We ran r2SCAN+rVV10 with the gap of HSE06, with independent particles on Li$_3$Mg$_2$CdBi$_3$ [Imm2, orthorhombic] and found that its imaginary refractive index k of the film at 365 nm is 2.15 and its film n at 365 nm is 4.10.
We ran Meep, on r2SCAN+U with the gap of HSE06 on Cu$_2$PuO$_4$ [I4$_1$/a, tetragonal] and found that its 193 nm extinction ratio as a wire-grid polarizer is 23.7 dB and its pass-axis transmittance of the wire grid at 193 nm is 34 %.